Simulation summary

reaction of SiH<sub>3</sub>N(CH<sub>3</sub>)<sub>2</sub> with SiH<sub>2</sub>Cl<sub>2</sub> to form CH<sub>3</sub>N(CH<sub>3</sub>)SiH<sub>2</sub>SiHCl<sub>2</sub> and H<sub>2</sub> in the gas phase | ωB97M-V//ωB97X-D3(BJ) (remark: not checked against measurements) | ΔH<sub>rxn</sub> at 298 K: 13.8 kJ mol⁻¹ | reaction Gibbs free energy (T = 100 °C, p = 1 bar): 32.0 kJ mol⁻¹ | reaction Gibbs free energy (T = 200 °C, p = 1 bar): 37.3 kJ mol⁻¹ | reaction Gibbs free energy (T = 300 °C, p = 1 bar): 42.5 kJ mol⁻¹ | reaction Gibbs free energy (T = 400 °C, p = 1 bar): 47.5 kJ mol⁻¹
GaN with dual cation substitution by Mg (12.5%) and Si (12.5%) in the layered-hexagonal (h-BN-type) phase, layers held planar, zero pressure, one Ga<sub>36</sub>Mg<sub>6</sub>Si<sub>6</sub>N<sub>48</sub> SQS | r²SCAN+rVV10 (remark: not checked against measurements) | energy difference from the wurtzite phase, E − E<sub>wurtzite</sub>: 424.8 meV per formula unit
OH- and NH-terminated β-Si<sub>3</sub>N<sub>4</sub>(0001) (6.0 OH/nm², 6.0 NH/nm²), reaction O-H* + butanal → O-(butanal·H)*, in-plane cell area 1.50 nm² | ωB97M-V//r²SCAN+rVV10 with a CCSD(T) cluster correction (remark: not checked against measurements; the slab has a lower form) | ΔE<sub>rxn</sub> (separated reactants → adsorbed products): -0.88 eV
EtOH adsorbed on chlorinated monoclinic HfO2(-111), with 2.3 terminal Cl and 6.9 bridging Cl per nm², adsorbed without dissociation, 0.76/nm² | HSE06-D3//r²SCAN+rVV10 (remark: not checked against measurements) | electronic adsorption energy ΔE<sub>ads</sub>, exothermic negative: -0.58 eV
gas-phase protolysis NiCp2 + CH3OH → Ni(CH3O)Cp + CpH | ωB97M-V//ωB97X-D3(BJ) (remark: this method missed its lab check on transition metals' reaction enthalpies) | ΔH<sub>rxn</sub> at 298 K: 96.6 kJ mol⁻¹ | reaction Gibbs free energy (T = 100 °C, p = 1 bar): 80.2 kJ mol⁻¹ | reaction Gibbs free energy (T = 200 °C, p = 1 bar): 76.5 kJ mol⁻¹ | reaction Gibbs free energy (T = 300 °C, p = 1 bar): 72.9 kJ mol⁻¹ | reaction Gibbs free energy (T = 400 °C, p = 1 bar): 69.5 kJ mol⁻¹
Cu [Fm-3m], adsorbed atomic N on the (100) surface, unreconstructed, with the step along [011], on the vicinal (9 -1 1) surface with terraces 11.4 Å wide, one N per 7.6 Å of step, with N at the step, bonded to 2 Cu of the step's edge and 2 Cu of the terrace | DFT-PBEsol (remark: not checked against measurements) | relative energy ΔE with respect to the most favorable terrace site: 0.05 eV
amorphous In-Zn oxide (In:Zn = 1:3), Zn atom (bonded to 4 O at 1.96 to 2.03 Å), defect-free, quenched sample 1 | r²SCAN with semicore states (remark: such values missed their lab check; a learned potential made the glass) | ⁶⁷Zn NQCC (C_Q): 38.4 MHz
gaseous Ir(EtCp)(CO)2, N<sub>2</sub> bath gas at 100 Pa, reactant at 10 Pa | unimolecular rate theory on r²SCAN-D4//PBE0-D3(BJ) (remark: the same calculation in ωB97M-V missed its lab check on main-group rates; the fastest channel needs a change of spin, so may be far slower; a ground state's spin is unsure) | log10 of the upper limit to the total single-step unimolecular decomposition rate in s⁻¹ at 100 °C: -22.8 | log10 of the upper limit to the total single-step unimolecular decomposition rate in s⁻¹ at 200 °C: -14.0 | log10 of the upper limit to the total single-step unimolecular decomposition rate in s⁻¹ at 300 °C: -8.2 | log10 of the upper limit to the total single-step unimolecular decomposition rate in s⁻¹ at 400 °C: -4.2 | conservative (lower-bound) decomposition temperature, total one-step unimolecular rate of 0.01 s⁻¹: 475 °C
fivefold site of GaF<sub>3</sub>(01-12), reaction Ga* + 3 F* + 2 H(Me2amd)(g) → Ga vacancy + GaF(Me2amd)2(g) + 2 HF(g) (Me2amd = N,N'-dimethylacetamidinate) at a top Ga atom (originally bonded to 5 F), 2.01 nm² slab cell | RPBE//r²SCAN+rVV10 (remark: r2SCAN+rVV10 missed its lab check on which materials etch) | overall reaction energy, normalised to the number of atoms removed: 2.25 eV
interstitial N at the (112)[1-10] symmetric tilt grain boundary in C11b MoSi2, with 1.22 solute atoms per square nanometre | r²SCAN + Landauer transport (remark: this method missed its lab check on pure metals' clean boundaries; may not be converged; sensitive to the cell, as the crystal has few channels) | solute-induced increase in specific grain boundary resistance: 18.7 fΩ m² | RA: 33.6 fΩ m² | average electron reflection coefficient: 81.3 % | Landauer conductance divided by cross-sectional area: 0.02423 ×10¹⁵ S/m²
a-InGaZnO (In:Ga:Zn = 4:2:3), O atom (neighbours Ga at 1.82 Å (which has 4 O), Zn at 2.04 Å (3 O), In at 2.10 Å (5 O); 2.38 Å from the defect) at an O vacancy (charge +2; the missing O was bonded to 2 In, 1 Ga and 1 Zn; nearest metals Zn at 1.8 Å, Ga at 2.5 Å, In at 2.6 Å, In at 2.7 Å and Zn at 3.5 Å), spectral broadening 1 eV, measured ZnO peak used as the energy calibration standard | r²SCAN with a full core hole (remark: such values missed their lab check; a learned potential made the glass; the structure isn't a minimum in HSE06) | X-ray absorption onset E<sub>onset</sub> at the O K edge (0.25 Mb criterion): 531.80 eV | intensity-weighted mean energy of the O K-edge absorption (528–548 eV): 538.32 eV | O K-edge NEXAFS peak position (1st of 3): 533.4 eV | energy position of oxygen K-edge XANES peak 2 of 3: 537.5 eV | O K-edge absorption peak energy (3rd of 3 peaks): 540.8 eV
a-InGaZnO<sub>4</sub> model prepared by cooling at 270 K/ps, Zn atom (bonded to 3 O and 1 H; to 4 O without the defect; 1.79 Å from the defect) at an O vacancy holding one H (charge +1; as H on metal; the missing O was bonded to 1 In, 1 Ga and 2 Zn; nearest metals Ga at 1.9 Å, In at 2.2 Å, Zn at 2.3 Å, Zn at 2.5 Å and Zn at 3.6 Å) | DFT-r2SCAN (remark: such values missed their lab check; a learned potential made the glass; includes a lasting rearrangement of the glass) | ⁶⁷Zn NQCC (C_Q): -31.7 MHz | asymmetry parameter of the nuclear quadrupole interaction: 0.23
the reaction MoOCl4(g) + 3 HCOOH(g) → Mo(s) + 3 CO2(g) + 4 HCl(g) + H2O(g) | ωB97M-V with measured sublimation enthalpies (remark: this method missed its lab check) | enthalpy of reaction at 298 K: -1.50 eV
polar dissociation of an isolated HfCl<sub>4</sub>(AsH<sub>3</sub>) molecule to HfCl<sub>4</sub>⁻ and AsH<sub>3</sub>⁺ by electron impact | ωB97M-V//ωB97X-D3(BJ) (remark: not checked against measurements) | reaction threshold energy from thermochemistry at 0 K: 8.81 eV
amorphous Ga-Zn oxide (Ga:Zn = 1:2), O atom (neighbours Ga at 1.95 Å (which has 4 O), Ga at 1.95 Å (4 O), Ga at 1.97 Å (3 O), Zn at 2.20 Å (4 O); 2.59 Å from the defect) at an O vacancy (charge 0; the missing O was bonded to 2 Ga and 2 Zn; nearest metals Ga at 1.6 Å, Ga at 1.7 Å, Zn at 2.6 Å, Zn at 2.8 Å and Zn at 3.3 Å) | LAK on r²SCAN geometries (remark: such values missed their lab check; a learned potential made the glass; includes a lasting rearrangement of the glass) | ¹⁷O quadrupolar coupling constant C_Q: 2.50 MHz | asymmetry parameter of the nuclear quadrupole interaction: 0.23
Si4O5N2 on Si(001), Si dangling bond (backed by three Si, a centre of the Pb family) near the interface, 0.9 Å into the Si from interface 1, total charge 0, reaction: Si-H + HF → Si-F + H2 | r²SCAN+rVV10 (remark: one path at one site in one model; not checked against measurements) | energy of the transition state relative to the final state: 1.94 eV
aqueous [B(C2O4)(OH)(H2O)], tetrahedral, singlet, ligand bound by 2 carboxyl O; ligand, in any protonation state: oxalate | B3LYP-D4/C-PCM with no outer waters | bond length r(O-H) at the H bearing the most positive charge: 0.977 Å | ZPE: 190.2 kJ mol⁻¹ | number of atoms directly bonded to the boron atom: 4
breaking of the Si–O bond by aqueous HF in a Si(OSiH<sub>3</sub>)<sub>2</sub>(NH<sub>2</sub>)-OSiH<sub>3</sub> cluster representing silicon oxynitride, associative pathway, 3 additional explicit waters, etchant concentration 1 mol/L | LC-ωPBE-D3(BJ)/SMD//B3LYP-D4 (remark: this method missed its lab check) | ΔG(INT3, adduct) vs. separated reactants at 25 °C: 7.2 kJ mol⁻¹ | ΔG of adduct intermediate IM4 with respect to the separate reactants at 25 °C: 7.8 kJ mol⁻¹ | relative Gibbs energy of the post-reaction complex (25 °C, separated reactants as zero): -23.0 kJ mol⁻¹
freestanding HfO<sub>2</sub> membrane with (101) faces and 6 cation layers, derived from the tetragonal P42/nmc polymorph, indices based on a 3.6 × 3.6 × 5.2 Å unit cell, no adsorbates, 2 In_Hf + 1 V_O per 45 Å² cell, dopants at the slab center | one-shot HSE06 on r²SCAN+rVV10 orbitals and geometries (remark: not checked against measurements; the doped film is only metastable; the k-mesh can miss a band edge) | IP (surface with the higher vacuum level): 7.90 eV | depth of the valence band maximum below the lower of the two surface vacuum levels: 7.23 eV | electron affinity (EA) at the higher-vacuum-level face: 3.17 eV | electron affinity of the surface with the lower vacuum level: 2.50 eV | calculated E<sub>g</sub> (counting any surface states): 4.73 eV
wurtzite AlN with Ti on 4.17% of the cation sites and C on 4.17% of the anion sites, stress-free, one quasi-random Al46Ti2C2N46 cell, single domain | DFT-r2SCAN (remark: not checked against measurements) | piezoelectric coefficient e<sub>33</sub>: 1.51 C/m² | piezoelectric coefficient e<sub>31</sub>: -0.56 C/m² | piezoelectric coefficient e<sub>15</sub>: -0.26 C/m² | clamped-film piezoelectric coefficient e<sub>31</sub>,f: -1.00 C/m²
ZnO, nitrogen-fluorine pair (N<sub>O</sub>–F<sub>O</sub>), most favourable atomic arrangement for each defect charge | DFT-HSE06 (remark: not checked against measurements) | E<sub>f</sub>(strained) − E<sub>f</sub>(unstrained) for q = +1 at E<sub>F</sub> = E<sub>VBM</sub>, hydrostatic ΔV/V<sub>0</sub> = -1.5%: 94 meV | E<sub>f</sub>(strained) − E<sub>f</sub>(unstrained) for q = +1 at E<sub>F</sub> = E<sub>VBM</sub>, hydrostatic ΔV/V<sub>0</sub> = +1.5%: -94 meV | strain-induced shift in formation energy under -2% in-plane biaxial strain on (001), q = +1, E<sub>F</sub> = E<sub>VBM</sub>: 103 meV | strain-induced shift in formation energy under +2% in-plane biaxial strain on (001), q = +1, E<sub>F</sub> = E<sub>VBM</sub>: -138 meV | strain-induced shift in formation energy for the lowest-energy defect orientation, uniaxial stress along [100], -1% strain, q = +1, E<sub>F</sub> = E<sub>VBM</sub>: 3 meV | strain-induced shift in formation energy for the lowest-energy defect orientation, uniaxial stress along [100], +1% strain, q = +1, E<sub>F</sub> = E<sub>VBM</sub>: -19 meV
isolated neutral Co–Ru atom pair, lowest state found, head-on (180° c.m. scattering), c.m. energies | scalar-relativistic ωB97M-V (remark: not checked against measurements) | distance of closest approach at 1000 eV: 0.601 Å | distance of closest approach at 3000 eV: 0.4252 Å
gaseous FeOF, name: fluorooxoiron | r²SCAN-D4//ωB97X-D3(BJ) (remark: not checked against measurements; a ground state's spin is unsure) | IE_v: 11.03 eV | vertical electron affinity EA_v: 2.21 eV | adiabatic electron affinity (EA_a): 2.23 eV
ytterbium-doped ZrO<sub>2</sub>, antipolar orthorhombic phase (Pbca), 6.25% of cation sites doped, 1.56% of oxygen sites vacant as compensation, zero pressure, one Zr<sub>30</sub>Yb<sub>2</sub>O<sub>63</sub> SQS | DFT-PBEsol (remark: not checked against measurements) | shortest lattice parameter of the pseudocubic cell: 5.035 Å | median of the three pseudocubic lattice parameters: 5.096 Å | long-axis lattice parameter of the pseudocubic cell: 5.255 Å
corundum (Al<sub>2</sub>O<sub>3</sub>), hydrogen-magnesium pair (H<sub>i</sub>–Mg<sub>Al</sub>), charge 0, C1 symmetry, local vibrational mode: the highest of 3, mainly a stretch of O-H | RPBE at r²SCAN's lattice (remark: rough, as the stretch pulls hard on its neighbours) | harmonic frequency: 2973 cm^-1
transition state of the gas-phase abstraction Ir(EtCp)(chd) + H → Ir(cyclo[C(CHCH3)CHCHCHCH])(chd) + H2, doublet path; chd: 1,3-cyclohexadiene | ωB97X-D3(BJ) | breaking carbon–hydrogen bond distance: 1.29 Å | MBO of the breaking C–H bond: 0.54 | length of the forming H–H bond: 0.99 Å | Mayer bond order of the nascent H–H bond: 0.44
TiCl<sub>4</sub> on clean Re(0001), adsorbed without dissociation, 0.95/nm² | rev-vdW-DF2 (remark: the same calculation in r2SCAN+rVV10 missed its lab check) | electronic adsorption energy ΔE<sub>ads</sub>, exothermic negative: -2.75 eV
perovskite-type SrTiO<sub>3</sub> in which barium replaces 1 of the strontium atoms in 4 formula units, (001) film at +1% biaxial strain, space group Pmm2 | DFT-PBEsol (remark: not checked against measurements; for one orientation of the dopants; its symmetry isn't settled) | strain energy relative to the unstrained cell: 6.5 meV per formula unit | mean of the two in-plane principal stresses (tension taken as positive): 1.9 GPa
Si(100)-(2×1) surface with every surface dimer terminated by one H per atom, etch step (*Si)SiCl3 + HCl(g) → *SiH + SiCl4(g) (HCl breaking the last Si-Si back bond; once the site has reacted with 2 HCl), 1.18 nm² slab cell | HSE06-D3(BJ)//r²SCAN+rVV10 (remark: not checked against measurements; other bonds change too) | ΔE (separated reactants → separated products): -0.65 eV | energy of the adsorbed product state with respect to the separated reactants: 0.52 eV
gaseous triethoxyarsine (As(OEt)3), O atom (bonded to C and As; one of 3 alike), in the isolated-molecule limit | PBEsol ΔSCF on r²SCAN+rVV10 geometries (remark: its lab check passed, but lacked some of these elements) | vacuum-referenced O 1s core-level binding energy calibrated against one experimental peak: 537.45 eV | XPS chemical shift of O 1s vs. O bonded to 2 H in H<sub>2</sub>O(g): -2.45 eV
gas-phase MoF<sub>4</sub>⁺ production via e⁻ + MoF<sub>4</sub>(NH<sub>2</sub>) → MoF<sub>4</sub>⁺ + NH<sub>2</sub> + 2e⁻ | r²SCAN-D4//ωB97X-D3(BJ) (remark: not checked against measurements) | reaction threshold energy from thermochemistry at 0 K: 12.33 eV
α-cristobalite SiO<sub>2</sub>(101) surface with 4.9 single silanol groups/nm², reaction O-SiH2(NEt2)* + H → O-SiH2(NEtCHMe)* + H2 (hydrogen abstraction by a radical; following O-H* + SiH2(NEt2)2 → O-SiH2(NEt2)* + HNEt2; the grafted Si is bonded to one O of the surface), A<sub>cell</sub> = 1.63 nm² | r²SCAN+rVV10 | highest occupied level of the slab relative to the vacuum level after the reaction and removal of any gaseous product: -3.83 eV | lowest unoccupied energy level of the product slab with respect to vacuum, without any gaseous by-product: -1.45 eV | change in outward dipole moment per cell from the pre-reaction to the post-reaction surface (any gaseous product removed): -0.11 e Å